Crystal	Symmetry	Case	Theory	CBM effective mass [m_0]
Ga₂PAs	Cm	-2% (100) biaxial strain	PBEsol	0.35
thallium tetrafluoroaluminate	I4/mcm	+1.5% (110) biaxial strain	PW91	0.54
InGaN2	Cm	-1% uniaxial strain along [010]	GLLB-SC	0.10
Sr₃HfTi₂O₉	P4/mmm	uniaxially strained by -1.2% along [001]	r2SCAN+rVV10	0.67
WMoTeSe₃	P1	+2% strain along [001], no Poisson relaxation	GLLB-SC	0.85
MgSn₂O₅	Cmcm	-	PBE	0.26
Ga6AlInP8	Pm	+1.6% uniaxial strain along [010], other dimensions held	PBE	0.11
Sr₂HfSnO₆	Fm3̄m	-	r2SCAN	0.36